Simulation summary

1. Li₃Pd₂ (I4/mmm, tetragonal): r²SCAN+D4 magnetic moment per atom 0.00 μB per atom
2. chalcopyrite ZnSiAs2 (I-42d): DFT-r2SCAN formation energy E_f of the most favorable swap defect between two different elements 1.16 eV
3. PrEr₃S₆ (P2₁/m, monoclinic): DFT-r2SCAN formation energy E_f of the most favorable swap defect between two different elements 0.54 eV
4. ScPt₄Al (I4/mmm, tetragonal): DFT-r2SCAN crystallographic density D_x 15.40 g/cm3, formation energy with respect to competing phases -1 meV/atom, energy of cohesion 6.19 eV atom⁻¹, electronic density of states at the Fermi level N(E_F) 0.26 per eV per atom
5. Sc5Ti3N8 (R-3m), (01-12) surface: DFT-r2SCAN E_surf 1.42 J m⁻²
6. NaMgTaIr (P4/nmm, tetragonal): DFT-r2SCAN magnetic moment per atom 0.00 μB per atom
7. Er₆PtBr₁₀ (P-1, triclinic): r²SCAN+rVV10 (remark: 4f moments left out) magnetic moment per atom 0.00 μB per atom
8. CdInAlGeP4 (I-4), Si on Al's site: derived from HSE06, and from the study of a defect (r²SCAN, against HSE06's band edges, with one trapped carrier's self-interaction removed) ionized donor formation energy with the Fermi level at the conduction band minimum 1.45 eV